Computed values

r2SCAN predicts that TaRhCu4 (No. 216) has a N(E) within ~0.4 eV of E_F of 0.373 states/eV per atom.
PBEsol predicts that the (100) surface of LiCdPSe4 (I-4) (15.4 Å film) has an E_vac − E_CBM of 4.01 eV.